Calculated properties

Formula, Space group, Case, Theory, Remark, Result
α-cristobalite SiO2(101) slab terminated by 4.9 single Si–OH groups per nm² of surface, -, "etch step (*O)3SnF + HCl(g) → (*O)2SnClF···*OH (HCl adding across the Sn-O back bond; Sn in place of the reacting Si atom), computational cell spanning 1.63 nm² in the surface plane", HSE06-D3(BJ)//r2SCAN+rVV10, not checked against measurements, E_ads of the reactant (negative if bound) -0.49 eV; energy of reaction (infinitely separated reactants to product) -1.03 eV; E(product) − E(separated reactants) at the best site found -1.20 eV
clean Si(100)-p(2×2) with buckled dimers, -, "surface Si atom (bonded to H and 3 Si; 0.3 Å below the adsorbate-free surface's top heavy atom) beside reacted MeSH (split into CH3S (on Si) and H (on Si)), θ = 0.85 nm⁻²", r2SCAN on r2SCAN+rVV10 geometries, other products may be lower, Q_Bader of Si (ground state) 0.68 e; Bader charge of Si with the core hole (hole charge included) -0.71 e
amorphous InGaZnO4, -, "O atom (bonded to 2 In and 1 Zn; 3.33 Å from the defect) at interstitial H (charge -1; as H on metal; nearest metals In at 1.7 Å, Ga at 2.4 Å, In at 2.6 Å, In at 3.1 Å and In at 3.2 Å)", LAK on r2SCAN geometries, such values missed their lab check; a learned potential made the glass; usually not the lowest form at this charge, ¹⁷O C_Q 4.61 MHz
"Cd-doped InAs (F-43m, 5.6×10²⁰ cm⁻³, 3.12% of In sites substituted)", -, "neutral dopants in a periodic supercell, lattice constants fixed at the undoped r2SCAN+rVV10 values, without SOC", LAK on r2SCAN geometries, not checked against measurements, rigid-band EV − EF of the undoped host at the same hole density 0.176 eV; rigid-band DOS at EF of the host at the same p-type carrier concentration 4.9e+21 per eV per cm³
a single Ru adatom on one layer of pseudomorphic Nb on Ta(110), -, -, DFT (PBEsol), the same calculation in r2SCAN+rVV10 missed its lab check on metal adatoms; the added element's arrangement is assumed, adsorption energy referenced to the isolated gas-phase atom (negative if bound) -7.161 eV
clean (0001)-oriented ruthenium surface, -, "one impact of a neutral 35 eV Ar atom, incident along the normal, aimed at a point 0.1 Å from the middle of the widest gap between the top atoms, on a line that passes 1.46 Å from Ru at the top and 1.58 Å from Ru at the top, slab at 0 K, at the moment of the greatest force on the projectile", DFT (r2SCAN), "not checked against measurements; one trajectory, not a mean", potential energy change ΔE_pot from the resting slab and far-off projectile 18.43 eV
"cluster of 6 W atoms on pristine, unpassivated wurtzite ZnO(10-10)", -, "lowest-energy 2D structure, lying flat", r2SCAN+rVV10, the flat form isn't level, "closest W···W contact within the cluster 2.30 Å; closest contact with a surface O atom 1.91 Å; Bader charge transfer from the cluster to the support (positive when the cluster loses electrons) 1.91 e; μ_spin(cluster), Hirshfeld 2.0 μ_B; adhesion energy of the cluster to the support, without cluster relaxation energy (positive = attractive) 12.09 eV"
gas-phase dissociative ionization e⁻ + RuCp(SiH3)(CO)2 → RuCp(CO)2 + SiH3⁺ + 2 e⁻, -, -, B2GP-PLYP-D3(BJ)//ωB97X-D3(BJ), not checked against measurements, thermochemical threshold at 0 K 11.36 eV
amorphous In2O3, -, "O atom (neighbours In at 2.11 Å (which has 5 O), In at 2.26 Å (5 O), In at 2.26 Å (5 O), In at 2.62 Å (6 O); 2.75 Å from the defect) at an O vacancy (charge 0; the missing O was bonded to 3 In; nearest metals In at 1.5 Å, In at 2.0 Å, In at 2.3 Å, In at 3.4 Å and In at 3.6 Å), 1 eV broadening, energy scale calibrated to ZnO's measured peak", r2SCAN with half a core hole, not checked against measurements; a learned potential made the glass; it may ionize in a larger cell, peak absorption cross section at the oxygen K edge (1st peak out of 4) 1.01 Mb; O K-edge absorption cross section at the 2nd of 4 peaks 1.07 Mb; O K-edge XANES peak cross-section (peak 3 of 4) 0.97 Mb; σ_abs at the 4th of 4 O K-edge maxima 0.37 Mb
clean Pt(111) compared with amorphous SiO2 with an OH density of 4.1 nm⁻², -, "initial uptake of HfI4 with no inhibitor, precursor partial pressure 10 Pa", transition-state theory on optB88-vdW//r2SCAN+rVV10 (no better than guessing on published processes), "r2SCAN+rVV10 missed its lab check on sticking probabilities; first steps on ideal surfaces, not a film's selectivity; one patch of a glass that a learned potential made; the reference surface relaxed to a lower form; the slab has a lower form; this approach missed its lab check on selectivity; uptake on Pt(111) may be too high", log10 of the relative uptake rate on Pt(111) versus SiO2 at 150 °C 0.0; log10 of the relative uptake rate on Pt(111) versus SiO2 at 250 °C 0.0; log10 of the relative uptake rate on Pt(111) versus SiO2 at 350 °C 0.0
4H-SiC, -, "C_i-O_i, 4H polytype, charge -1, spin 1/2, about Cs symmetry, nucleus: C with 4 Si at 1.84 to 1.91 Å, 2.74 Å from the atom with the most spin, mean of 2 alike", r2SCAN on HSE06 geometries, -, atomic spin population (Voronoi partitioning) 0.029 electrons
Al adatom on free-standing h-BN monolayer with one 90°-rotated bond (Stone-Wales defect), -, "binding site reached from above, in-plane periodic sheet, 72 atoms per cell excluding the adatom", r2SCAN+rVV10, the atom heals the defect, "HOMO level, with the atom-side vacuum level as zero -4.88 eV; LUMO level, with the atom-side vacuum level as zero -2.77 eV"
a Si dangling bond (backed by two Si and one O) with Sb in place of the Si near the interface of HfO2 on Si(001), -, "0.5 Å into the Si from interface 1, the upper (001) face of Si against HfO2", TASK, one site in one model; a metastable level in HSE06; the same calculation in HSE06 missed its lab check, "ε(0/-1) − E_VBM, Si 0.89 eV; ε(-1/-2) − E_VBM, Si 1.00 eV"
the gas-phase dissociative electron attachment e⁻ + Hf(NMe2)2(OMe) → Hf(NMe2)(OMe) + NMe2⁻, -, -, B2GP-PLYP-D3(BJ)//ωB97X-D3(BJ), not checked against measurements, thermochemical threshold at 0 K 3.29 eV
non-crystalline In–Ga–Zn oxide with [In]:[Ga]:[Zn] = 1:1:2, -, "O atom (neighbours Zn at 1.95 Å (which has 4 O), Zn at 1.99 Å (5 O), Zn at 2.06 Å (5 O), In at 2.16 Å (6 O)), non-defective cell, melt-quench realization 6", r2SCAN ΔSCF, not checked against measurements; a learned potential made the glass, core-electron binding energy shift ΔCEBE of O 1s from the O mean in the defect-free film -0.42 eV
Ge-Si bond breaking by HF(aq) in SiGe modeled as a Ge(OH)3-SiH3 cluster, -, "plus 3 explicit H2O, etchant conc. 1 M, proceeding associatively", ωB97M-V/C-PCM//B3LYP-D4, this method missed its lab check; ωB97M-V's barriers for Ge and SiGe are far above those from measured etch rates, Gibbs free energy barrier at 25 °C (largest rise from the reactants or any preceding minimum) 183.4 kJ/mol; log10 of the reaction rate per bond in 1/s from the Eyring equation at 25 °C with 1 M etchant -19.3
gas-phase dissociative electron attachment e⁻ + BCl2(NHMe) → BCl(NHMe)⁻ + Cl, -, -, B2GP-PLYP-D3(BJ)//ωB97X-D3(BJ), not checked against measurements, thermochemical threshold at 0 K 4.53 eV
gallium-doped wurtzite Al0.67Sc0.33N (16.7% of cation sites), -, "(0001) thin film under -1% biaxial strain, one quasirandom Al24Sc16Ga8N48 supercell, monodomain state", DFT (r2SCAN), not checked against measurements, "e33 piezoelectric coefficient 1.88 C m⁻²; e31 piezoelectric coefficient -0.70 C m⁻²; e15 piezoelectric coefficient -0.31 C m⁻²; thin-film piezoelectric stress constant e31,f (clamped) -1.70 C m⁻²"
clean monoclinic ZrO2(001) substrate after SiH4 adsorption, -, 0.93 intact molecules per nm², ωB97M-V//r2SCAN+rVV10, "not checked against measurements; the surface is metastable, as it has a lower form; at best metastable, as a reacted form is lower in r2SCAN+rVV10; a bond of the surface opens", "electronic adsorption energy ΔE_ads, exothermic negative -1.52 eV"
Pt2Si, I4/mmm, interstitial O, DFT (r2SCAN), not checked against measurements, "E_f − E_f,min for O sites, Pt-rich limit bounded by zero native defect formation energy 0.40 eV; E_f − E_f,min for O sites, Si-rich limit bounded by zero native defect formation energy 1.92 eV; formation energy above that of the most favorable O site, for chemical potentials at the middle of their allowed range 1.16 eV"
cluster of 5 Al atoms on Ti(0001), -, "most stable structure located, not reacted with the substrate", r2SCAN+rVV10, "this method missed its lab check; a larger cell may hold a lower, longer shape; the slab's magnetism may be an artefact", energy gain per atom on clustering of isolated adatoms (positive if clustering is favourable) 0.39 eV; detachment energy of one atom to an isolated adatom 0.60 eV; formation energy per metal atom (reference: bulk metal) -0.31 eV; Eb/n relative to isolated gas-phase atoms (positive = bound) 4.05 eV; energy cost of dividing into two surface-bound clusters with 3 and 2 atoms 0.82 eV
non-crystalline In–Ga–Zn oxide with [In]:[Ga]:[Zn] = 5:1:3, -, "Zn atom (bonded to 4 O at 1.92 to 1.99 Å), non-defective cell, melt-quench realization 4", LAK on r2SCAN geometries, such values missed their lab check; a learned potential made the glass, C_Q(⁶⁷Zn) 17.1 MHz
zinc-blende SiGe, F-43m, "vacancy of Si, an ordered alloy, in its lowest form at each charge", DFT (r2SCAN), the spin is unsure; not checked against measurements, "Ω_rel for q = -1 with EF at the valence-band maximum -11.7 Å3; relaxation volume (charge state -1, electron reservoir at the CBM) -8.9 Å3; strain derivative of the defect formation energy, dE_f/dε, for biaxial tension in the (001) plane, q = -1, EF at the VBM 80 meV/%; rate of change of the formation energy with uniaxial-stress tensile strain along [110], q = -1, Fermi energy at the valence band edge, lowest value over orientations 34 meV/%; max ∂E_form/∂ε for [110] uniaxial stress, tension positive, maximum taken over orientations, charge state q = -1, εF = VBM 44 meV/%"
CF2 on W(110) with one threefold-hollow O per two surface W atoms in a (2×1) arrangement, -, "coverage 0.88 per nm², reacted: split into CF (on W) and F (on W), 1 C-F bond opened", rev-vdW-DF2, not checked against measurements; other products may be lower, E_ads for reactive adsorption from the gas phase (negative if exothermic) -3.82 eV